[GLLB-SC] chalcopyrite CdSiAs2 [I-42d], +1% uniaxial strain along [001]: calculated smallest direct gap = 1.316 eV; vs measured: unstrained CdSiAs2 (chalcopyrite, I-42d): band gap 1.55 eV
[HSE06+D3] monoclinic Te2O2SeS [Pm, #6], under biaxial strain of +1% in the (001) plane: calculated smallest direct gap = 2.319 eV, median energy of the optical transitions = 5.166 eV
[rev-vdW-DF2] monoclinic C4Br2F6Te [C2/c, #15], pressure: 1.5 GPa: calculated smallest direct gap = 2.472 eV
[DFT-LDA] monoclinic ZnNbVO6 [Cm, #8], +1% strain applied along the [100] axis: calculated smallest direct gap = 2.504 eV
[HSE06 hybrid DFT] monoclinic Sc2SnGeSb2Te8 [Pm, #6]: calculated smallest direct gap = 0.772 eV
[DFT (PBEsol)] cubic InI [Fm-3m, #225]: calculated smallest direct gap = 0.811 eV
[HSE06+D3] orthorhombic F [Fmmm, #69], pressure: 4 GPa: calculated smallest direct gap = 5.423 eV
[HSE12] Li2CdSiS2Se2 [Cc], +1.5% biaxial strain in the (001) plane, other dimensions held: calculated smallest direct gap = 3.233 eV
[HISS] orthorhombic CF3I [Cmce, #64]: calculated smallest direct gap = 5.325 eV, hole mass (harmonic mean over directions) = 1.859 m_e
[mTASK] ZrTiSnS6 [R3], +1% biaxial strain in the (0001) plane: calculated smallest direct gap = 1.749 eV
[MN15-L] CsCuGeF6 [P312] (remark: doubtful: the gap is so narrow that the bands may be crossed or inverted): calculated smallest direct gap = 0.018 eV
[MVS] tetragonal La2Fe2O3S2 [I4/mmm, #139], spins antiparallel between neighbouring (101) planes: calculated smallest direct gap = 0.504 eV
[HSE06+D3] tetragonal CClN [I4mm, #107]: calculated smallest direct gap = 7.242 eV
[PBE0-1/3] BeCAs2 [I-42d]: calculated smallest direct gap = 1.219 eV
[HSE06 hybrid DFT] orthorhombic In6AlGaSb8 [Amm2, #38]: calculated smallest direct gap = 0.511 eV
[DFT (PBEsol)] triclinic Ga2Sb2Te5Se [P1, #1]: calculated smallest direct gap = 0.777 eV
[RS-DDH] orthorhombic Cl [Cmce, #64]: calculated smallest direct gap = 6.052 eV
[DFT (PBEsol)] orthorhombic MgSnZn2O4 [Pmm2, #25]: calculated smallest direct gap = 1.428 eV
[non-SCC DFTB+LJ (tight binding)] C20H19NO4 [P-1], -3.6% biaxial strain in the (010) plane, other dimensions held: calculated smallest direct gap = 2.350 eV
[r2SCAN+rVV10] monoclinic C5FeO5 [C2/c, #15]: calculated smallest direct gap = 3.869 eV
[TASK] hexagonal BiF3 [P63/mmc, #194]: calculated smallest direct gap = 6.981 eV
[GW (G₀W₀@r2SCAN)] chalcopyrite ZnSiP2, under biaxial strain of -2.4% in the (110) plane: calculated smallest direct gap = 1.731 eV; vs measured: unstrained ZnSiP2 (I-42d): smallest direct gap 2.96 eV (300 K, electroreflectance)
[rSCAN] cubic Ba2AlNbO6 [Fm-3m, #225]: calculated smallest direct gap = 3.539 eV
[evGW@r2SCAN] SnPtS4 [P-4m2]: calculated smallest direct gap = 2.613 eV